DFT results

formula  symmetry  case  theory  electron affinity χ [eV]
Hf3S2Se2Te2  C2/m  sheet, 1 layer  r2SCAN+D3(BJ)  4.92
Ga4AlP2As3  I-4m2  (100) surface, 5.9 Å film  PBE  4.94